DFT results

* HfS7SeSn3 (R3m), -2.4% (0001) biaxial strain, out-of-plane dimension fixed: SCAN electron effective mass 0.39 electron masses